First-principles data

Q: What does PBEsol ΔSCF on r²SCAN+rVV10 geometries give for a surface Ru atom (bonded to 9 Ru, and to S of the adsorbate; level with the adsorbate-free surface's top heavy atom) beside reacted thiophene (rearranged) on Ru(0001) (clean surface) (adsorbate coverage of 0.99 per nm²) (remark: its lab check passed, but had no case like this; other products may be lower)?
A: The core-level Ru 3d5/2 binding energy (from the Fermi level, calibrated to one measured line) is 279.78 eV and the core-level Ru 3d5/2 binding-energy shift (relative to the substrate's own line) is -0.22 eV.

Task: estimate the RPBE ΔSCF on r²SCAN+rVV10 geometries result for a surface Ru atom (bonded to 6 Al and 4 Ru, and to 2 Si of the adsorbate; 0.1 Å above the adsorbate-free surface's top heavy atom) beside reacted Si2Cl6 (split into Cl3Si2 (on Ru) and 3 × Cl (on Al and Ru)) on bare RuAl (110) substrate (adsorbate coverage of 1.00 per nm²) (remark: its lab check passed, but had no case like this; its calibration, in a metal, may not carry over; other products may be lower).
Answer: core-level Ru 3d5/2 binding energy (from the Fermi level, calibrated to one measured line) 279.35 eV